compound & space group & method & remark & highest Γ-point phonon frequency [cm^-1] \\
\hline
monoclinic ordered Sr$_2$SnTe$_{0.5}$Se$_{2.5}$ & C2/m, monoclinic & r2SCAN & without LO-TO splitting & 178 \\
monoclinic RbAgSb$_2$S$_4$ & C2, monoclinic & HSE06 & without LO-TO splitting & 358 \\
Hg7S3Te4 & Imm2 & Stillinger-Weber (force field) & without LO-TO splitting & 335 \\
trigonal HfSn$_4$S$_6$Se$_4$ & P3m1, trigonal & PET-OMat-S+D3(BJ) (machine-learned potential) & without LO-TO splitting & 346 \\